| compound | space group | functional | ΔHf [eV atom⁻¹] |
|---|---|---|---|
| Rb₂TlSb | P2₁/m | r2SCAN+rVV10 | -0.43 |
| SrCa4Mg | P4/mmm | r2SCAN | -0.01 |
| LiBaAlP2 | C2/m | r2SCAN | -1.06 |
| RbIrTe2 | R-3m | r2SCAN+rVV10 | -0.61 |
| CrPd₁₄Sn | P4/mmm | r2SCAN | -0.16 |
| Fe₆SiB₂ | Immm | r2SCAN | -0.18 |
| ScNi2Sb2 | P4/nmm | r2SCAN | -0.41 |
| NbVIr₂Sn₂ | Pm | r2SCAN | -0.51 |